PdPtZrSc (space group F-43m) by PET-OMAD-S (machine-learned potential) (remark: without LO-TO splitting) → highest optical phonon frequency at Γ 222 cm⁻¹
Sr2Pt4Si3 (space group I-4m2), (100) surface, 6.2 Å film by r2SCAN+D3(BJ)-ATM (remark: doubtful: it includes the strain energy of another functional's geometry) → surface energy 1.34 J/m²
MnFe4 (space group I4/mmm) by OFR2 → density of states within about 0.2 eV of the Fermi energy 0.820 states/eV per atom, spin polarisation near the Fermi level 46.48 %, highest spin moment of any atom 2.319 μB
SnAuAs (space group C2) by OFR2 (remark: doubtful: it includes the strain energy of another functional's geometry) → E<sub>f</sub> -0.09 eV per atom
ZnCd<sub>2</sub>Se<sub>3</sub>(10-10) (space group P31m), 12.6-Å-thick slab by WC → E<sub>vac</sub> − E<sub>VBM</sub> 5.74 eV
WTaSi(010) (space group Ima2), 12.0-Å-thick slab by r2SCAN+rVV10 → density of states within about 0.2 eV of the Fermi energy 0.648 states/eV per atom
Ni<sub>5</sub>Fe<sub>3</sub> (space group R3m) by N12 → density of states within about 0.2 eV of the Fermi energy 1.270 states/eV per atom, spin polarisation near the Fermi level -54.06 %, highest spin moment of any atom 2.384 μB
Zn<sub>2</sub>Rh<sub>4</sub>Sc<sub>2</sub>B (space group I4/mmm) by BEEF-vdW → average volume per atom 14.7 Å³ per atom
RuNb<sub>2</sub> (space group P-3m1) by OFR2 → density of states within about 0.4 eV of the Fermi energy 0.597 states/eV per atom
Fe3Co2Ni2 (space group R3m), (11-20) surface, 3.7 Å film by r2SCAN → calculated E<sub>g</sub> 0.00 eV
TaMo3S4Te4 (space group Pm), I substituting for Te (site 3 of 4), 1 in 8 by HSE06 (remark: doubtful: it includes the strain energy of another functional's geometry) → energy of substitution -0.15 eV
Ca2Pt3AuGe4 (space group P-4m2), neutral Au interstitial, 30-atom cell by HSE06 → density of states within about 0.4 eV of the Fermi energy 0.326 states/eV per atom
Ni<sub>5</sub>Pd<sub>2</sub>Fe (space group I4/mmm), neutral vacancy on the Fe sublattice (VFe), 32 atoms per supercell by r2SCAN → mean outward relaxation of the nearest neighbours around the defect -0.039 Å, maximum change in position of a host atom 0.071 Å
MoNbSe<sub>3</sub>Te (space group P-3m1), substitutional Bi impurity at the Te site (BiTe), sublattice concentration 1/6 by HSE06 → density of states within about 0.4 eV of the Fermi energy 0.313 states/eV per atom
AlNiHf<sub>4</sub>(101) (space group P4/mcc), 4.1-Å-thick slab by LDA → WF 3.55 eV
Bi<sub>4</sub>SnSc<sub>5</sub> (space group I4/m), substitutional As impurity at the Bi site (AsBi), sublattice concentration 1/12 by r2SCAN+SOC (remark: doubtful: it includes the strain energy of another functional's geometry) → energy of substitution -1.28 eV
In<sub>4</sub>As<sub>3</sub>Sb (space group P-4m2), neutral vacancy on the Sb sublattice (VSb), 32 atoms per supercell by HSE06 → calculated energy gap between occupied and unoccupied states 0.000 eV
platinum pernitride (space group Pa-3), substitutional Mn impurity at the Pt site (MnPt), doped with 6.25% manganese by r2SCAN → net magnetic moment of the simulation cell (spin only) 3 μB, highest spin moment of any atom 3.049 μB
Zn<sub>6</sub>Au<sub>3</sub>Ca<sub>2</sub>(10-10) (space group P-62m), 13.2-Å-thick slab by r2SCAN → WF 3.76 eV
hexagonal hafnium diboride, substitutional Ni impurity at the Hf site (NiHf), sublattice concentration 1/8 by PBEsol → energy of substitution 4.65 eV
CaCu2O3 (space group Pmmn), Bi substituting for Cu, 1 in 16 by LDA (remark: doubtful: it includes the strain energy of another functional's geometry) → energy of substitution 0.17 eV
NiTaHf<sub>2</sub>(110) (space group P4/mmm), 8.8-Å-thick slab by PET-OMat-S (machine-learned potential) → surface energy 1.66 J/m²
MoTaSe<sub>3</sub>Te (space group Pmm2), neutral vacancy on the Mo sublattice (VMo) (next to 4 Se and 2 Te), 24 atoms per supercell by optB86b-vdW (remark: doubtful: the cells may differ in a second way, such as a distortion that only some of them made, so their differences needn't come from the stated change) → density of states within about 0.4 eV of the Fermi energy 0.451 states/eV per atom
Al<sub>4</sub>Hf<sub>8</sub>CN<sub>3</sub> (space group P-3m1), neutral vacancy on the N sublattice (VN) (site 1 of 2), 48 atoms per supercell by r2SCAN → mean outward relaxation of the nearest neighbours around the defect 0.051 Å, maximum change in position of a host atom 0.065 Å
Hf3Zr2C5 (space group I4/mmm) by HSE06 → density of states within about 0.2 eV of the Fermi energy 0.093 states/eV per atom
rutile-type calcium chloride(101), 13.9-Å-thick slab by HSE06 → average nearest-neighbor distance ⟨d<sub>NN</sub>⟩ 2.703 Å, extent of the slab's atomic coordinates along the surface normal 12.46 Å, minimum nearest-neighbour distance 2.647 Å
MgVN2 (space group R-3m), (10-10) surface, 6.7 Å film by r2SCAN → average nearest-neighbor distance ⟨d<sub>NN</sub>⟩ 1.904 Å, extent of the slab's atomic coordinates along the surface normal 6.828 Å, minimum nearest-neighbour distance 1.647 Å
Ni<sub>4</sub>Pd<sub>3</sub> (space group R3m), substitutional Mn impurity at the Ni site (MnNi) (site 4 of 4), doped with 25% manganese by PBEsol → spin polarisation near the Fermi level -37.60 %
In<sub>5</sub>NiCo<sub>4</sub>(110) (space group P4/mmm), 6.5-Å-thick slab by r2SCAN → density of states within about 0.2 eV of the Fermi energy 0.424 states/eV per atom, spin polarisation near the Fermi level -23.90 %, highest spin moment of any atom 1.825 μB
Ba5RhAu2 (space group Pbam), neutral Au vacancy, 32-atom cell, from the pure elements by PBEsol → formation energy E<sub>f</sub> 1.44 eV
MgCa<sub>2</sub>O<sub>3</sub>(11-20) (space group P-3m1), 8.1-Å-thick slab by TASK → E<sub>vac</sub> − E<sub>VBM</sub> 3.50 eV
Pt<sub>2</sub>V<sub>3</sub>Ti<sub>3</sub> (space group R32) by r2SCAN → E<sub>f</sub> -0.62 eV per atom